Computed values

Calculations on the reaction SiH(OH)(SiH2)5 + OH⁻ in water that cleaves the ring Si-Si bond SiH(OH)-SiH2 (cluster model of amorphous silicon) (extra explicit waters: 3, etchant: 1 M, mechanism: associative) with LC-ωPBE-D3(BJ)/SMD//B3LYP-D4 (remark: this method missed its lab check) yield a Gibbs free energy of association of the separated reactants into the reactant complex at 25 °C of -11.0 kJ mol⁻¹, a ΔG_TS1 relative to the sum of the isolated reactants (Si–O bond making, T = 25 °C) of 46.0 kJ mol⁻¹, a G_rel of the 1st intermediate (adduct, T = 25 °C, referenced to separated reactants) of 22.1 kJ mol⁻¹, a relative Gibbs energy of TS2 (Si-Si cleavage, 25 °C, separated reactants = 0) of 32.2 kJ mol⁻¹, a ΔG(IM2) relative to isolated reactants (bond cleaved, new group on central atom, T = 25 °C) of 9.4 kJ mol⁻¹ and a Gibbs energy ΔG of transition state 3 (hydrogen transfer step) with respect to infinitely separated reactants at 25 °C of 11.7 kJ mol⁻¹.
With r2SCAN+rVV10, we obtain for a slab model of the monoclinic Hf0.5Zr0.5O2 (011) surface (P21/c, free-standing, 8 cation layers) (Hf and Zr ordered in alternating planes, 1 × (O → 2 Cl) per face per 38 Å² surface cell) (remark: not checked against measurements; the k-mesh can miss a band edge) an ionization potential (IP) at the face with the higher vacuum level of 8.61 eV, a lower of the two faces' vacuum levels minus the valence band edge energy of 8.56 eV, an electron affinity (EA) at the higher-vacuum-level face of 4.38 eV, an electron affinity of the surface with the lower vacuum level of 4.34 eV and a computed VBM–CBM gap (counting any surface states) of 4.22 eV.
With PBE0-D3(BJ)//ωB97X-D3(BJ), we obtain for the gas-phase dissociative ionization e⁻ + CrCp(CO)(NO) → CrCp(NO) + CO⁺ + 2 e⁻ (remark: not checked against measurements; a ground state's spin is unsure) a 0 K thermochemical threshold energy of 15.37 eV.
With rev-vdW-DF2, we obtain for the reaction 3 MoBr4(g) + SiHCl3(g) + 11/2 H2(g) → Mo3Si(s) + 3/2 Br2(g) + 9 HBr(g) + 3 HCl(g) (remark: this method missed its lab check, putting depositions too far uphill) a ΔE_elec of reaction of 4.77 eV, a reaction Gibbs energy at 200 °C with all gaseous species at partial pressures of 1 bar of 2.30 eV, a reaction Gibbs energy at 300 °C with all gaseous species at partial pressures of 1 bar of 1.81 eV and a reaction Gibbs energy at 400 °C with all gaseous species at partial pressures of 1 bar of 1.34 eV.
With DFT (PBEsol), we obtain for the platinum interstitial (Pt_i) in rutile GeO2 (P42/mnm, no. 136) (at the lowest point of the migration energy curve) (remark: not checked against measurements) an Ω_rel for q = +2 with E_F at the valence-band maximum of 24.2 Å^3 and a ΔV_rel (q = +2, E_F = E_C) of 40.7 Å^3.
With DD-r2SCAN, we obtain for a pair made of a substitutional sulfur impurity at the oxygen site and a substitutional lithium impurity at the zinc site (S_O–Li_Zn) in wurtzite ZnO (charge-state-specific ground-state geometry) (remark: not checked against measurements) an Ω_rel for q = -1 with E_F at the valence-band maximum of 7.6 Å^3, a ΔV_rel (q = -1, E_F = E_C) of 5.1 Å^3, a sensitivity of the defect formation energy to biaxial tensile strain in the (001) plane, charge state -1, electron chemical potential at the VBM of -66 meV/%, a strain derivative of the defect formation energy for uniaxial stress along [100] (tensile strain positive), charge state -1, E_F at the VBM, minimum over defect orientations of -21 meV/% and a max. dE_f/dε over orientations (uniaxial stress ∥ [100], tensile ε > 0, q = -1, E_F = E_VBM) of -12 meV/%.
Calculations on an O atom (bonded to 2 Zr at 1.91 to 2.05 Å with an angle of 139°; 1.6 Å from the defect's centre; 2.6 Å into the monoclinic ZrO2(010) from the electrode's outer plane) at an O vacancy (4.2 Å into the monoclinic ZrO2(010) from the electrode's outer plane) in a stack of monoclinic ZrO2(010) slab contacted on both sides by TiN(001), with a surplus of 5.5 O atoms nm⁻² with LAK ΔSCF on r2SCAN geometries (remark: atoms' shifts narrowly missed their lab check; one small model of the interface; the oxide's binding energies are probably too high) yield an O 1s XPS peak position in binding energy (E_F = 0, calibrated to one measured peak) of 530.70 eV.
With RPBE ΔSCF on r2SCAN+rVV10 geometries, we obtain for a surface W atom (bonded to 10 W, and to Cl of the adsorbate; level with the adsorbate-free surface's top heavy atom; one of 2 alike) beside intact adsorbed ZrCl4 on clean W(110) (surface coverage 0.88 nm⁻²) (remark: its lab check passed, but had no case like this; partly dissociated, with a bond stretched by over 18%) a W 4f7/2 core-level binding energy (CLBE, Fermi-level reference, aligned to one measured peak) of 31.22 eV and a W 4f7/2 BE shift from the substrate signal of -0.18 eV.
With LC-ωPBE + transition-state theory with a kT/h prefactor, we obtain for near-interface trivalent germanium (two Ge back bonds, one O back bond), GeO2 on Ge(001) (0.9 Å into the Ge from interface 1, total charge 0, reaction: Ge• + NH3 → Ge-NH2 + H) (remark: one path at one site in one model; the dangling bond's spin starts on another atom; the bonds that change differ from those named; the released atom ends up bonded, not free; not checked against measurements) a log10 of the forward rate constant (s⁻¹) from the ZPE-corrected barrier at 125 °C of -7.9, a log10 of the forward rate constant (s⁻¹) from the ZPE-corrected barrier at 400 °C of 0.9, a log10(k_rev/s⁻¹) with zero-point energy correction at 125 °C of 5.8 and a log10(k_rev/s⁻¹) with zero-point energy correction at 400 °C of 8.9.
Calculations on a substitutional tungsten impurity at the carbon site (W_C) in orthorhombic Si2CN4 (Aea2, no. 41) with hybrid DFT (HSE06) yield a nearest-neighbour W–N distance, charge state -1 of 1.76 Å, an off-center distance of the W dopant, charge state -1 of 1.23 Å, a nearest-neighbour W–N distance, charge state -2 of 1.76 Å, an off-center distance of the W dopant, charge state -2 of 1.27 Å, a nearest-neighbour W–N distance, charge state -3 of 1.77 Å and an off-center distance of the W dopant, charge state -3 of 1.24 Å.
Calculations on a C atom (in a molecule with no bond to the surface; bonded to 2 N) of intact adsorbed 1,3-dimethylimidazol-2-ylidene on (101) surface of α-cristobalite SiO2 bearing 2.4 trimethylsiloxy and 2.4 OH groups per square nanometer (surface coverage 0.61 nm⁻²) with r2SCAN ΔSCF on r2SCAN+rVV10 geometries (remark: its lab check passed, but had no case like this; one of several forms of this termination) yield a binding energy E_b of the carbon 1s level with respect to the vacuum level of the surface without adsorbates (calibrated to one measured line) of 290.28 eV.
With rev-vdW-DF2, we obtain for the band of the scissor of NH2 bonded to Mo and N (one mode per cell) at the reacting site after the step N2H4 → NHNH2* + H* (N2H4 dissociates at a bond to H) on O/Mo(110) (2×1), 0.5 ML in threefold hollow sites (1.1 nm² supercell) (remark: such values missed their lab check in r2SCAN+rVV10; the product may have lower forms) a harmonic frequency of 1558 1/cm.
Calculations on a Ga atom (bonded to 5 O; to 4 O without the defect; 3.55 Å from the defect) at an O vacancy with one H 2.9 Å away (charge -1; as H on metal; the missing O was bonded to 3 Ga; the metals nearest to the vacant site are Ga at 1.3 Å, Ga at 1.6 Å, Ga at 2.6 Å, Ga at 3.5 Å and Ga at 3.5 Å) in amorphous Ga2O3 with HSE06 on r2SCAN geometries (remark: such values missed their lab check; a learned potential made the glass; metals trap two of the electrons) yield a nuclear quadrupole coupling constant C_Q of ⁷¹Ga of 32.5 MHz.
Calculations on a pair made of a substitutional magnesium impurity at the silicon site and a substitutional boron impurity at the silicon site (Mg_Si–B_Si) in 4H-SiC (charge-state-specific ground-state geometry) with hybrid DFT (HSE06) (remark: the spin is unsure; not checked against measurements) yield a ΔE^f (q = -1, E_F = E_v, hydrostatic, ΔV/V_0 = -1.5%) of 18 meV, a ΔE^f (q = -1, E_F = E_v, hydrostatic, ΔV/V_0 = +1.5%) of -23 meV, a formation energy at -2% (001) biaxial strain relative to the unstrained crystal, charge state -1, Fermi level at the valence band maximum of -162 meV, a formation energy at +2% (001) biaxial strain relative to the unstrained crystal, charge state -1, Fermi level at the valence band maximum of -142 meV, an E_form(ε = -1%) − E_form(ε = 0), uniaxial σ ∥ [100], q = -1, E_F = E_V, lowest-energy orientation of -102 meV and an E_form(ε = +1%) − E_form(ε = 0), uniaxial σ ∥ [100], q = -1, E_F = E_V, lowest-energy orientation of -53 meV.
With one-shot HSE06 on r2SCAN+rVV10 orbitals and geometries, we obtain for a free-standing (101) slab of tetragonal (P42/nmc) ZrO2 with 6 cation layers (indexed on a 3.6 × 3.6 × 5.2 Å cell, with 2 H2O taken up on each face, doped with 2 La for Zr and 1 O vacancy per 45 Å² cell, dopants in the outermost cation layer) (remark: not checked against measurements; includes a lasting rearrangement of the host; sensitive to the arrangement of H; the k-mesh can miss a band edge) an ionization potential (IP) at the face nearest the dopants of 6.73 eV, an ionisation potential of the surface furthest from the dopants of 7.32 eV, an electron affinity (E_vac − E_C), near-dopant face of 1.15 eV, a depth of the conduction band minimum below the vacuum level of the far face of 1.74 eV and a computed VBM–CBM gap (counting any surface states) of 5.58 eV.
Calculations on a Zn atom (bonded to 4 O; to 3 O without the defect; 3.66 Å from the defect) at an O vacancy holding two H (charge 0; as two H on metals; the missing O was bonded to 2 Ga and 1 Zn; nearest metals Zn at 1.7 Å, Ga at 2.3 Å, Ga at 2.3 Å, Zn at 3.4 Å and Ga at 3.4 Å) in amorphous GaZnO_x (Ga/Zn = 1/2) with DFT (r2SCAN) (remark: not checked against measurements; a learned potential made the glass; with the core hole its sign may differ) yield an initial-state Zn 1s core-level binding energy shift relative to the Zn average in the defect-free film of 0.62 eV and a change in the atom's initial-state Zn 1s binding energy on introducing the defect of -0.33 eV.